HISS gives CuSrO2 (Cmcm) (+2% uniaxial strain parallel to [010]) a largest spin moment on one atom of 0.770 μB, an energy relative to the unstrained cell of 2.376 meV/atom and a uniaxial stress, positive in tension of 2.748 GPa. PBEsol predicts that plutonium diselenide (P4/nmm) has a lattice constant a of 4.040 Å, a lattice constant c of 8.065 Å, a density of 10.14 g/cm³, a mean distance to the nearest neighbour of 2.909 Å, a shortest distance from Se to its first shell of neighbours of 2.856 Å and a longest distance from Se to its first shell of neighbours of 3.006 Å. LDA predicts that La2P (I4/mmm) (-1.5% biaxial strain in the (001) plane) has a volume of 25.7 Å³/atom. rVV10 predicts that C7H6FN3O4S2 (P1) (under biaxial strain of +2.4% in the (001) plane, other dimensions fixed) (remark: doubtful) has a mean electron mass of 7.32 m_e. r²SCAN predicts that MoFe2B4 (Immm) (+2% biaxial strain in the (001) plane) has a net moment of 0.39 μB/atom. HSE06 predicts that Ni5PbAs (P4/mmm) has a calculated band gap of 0.00 eV. r2SCAN+rVV10 gives TiAl2MnO6 (R3) ((0001) in-plane biaxial strain of -0.5%) (remark: not the ground state) a net moment of 0.50 μB/atom. MACE-MPA-0 (machine-learned potential) gives Sn3Sb2Se6 (P-31m) an energy of formation of -0.32 eV/atom.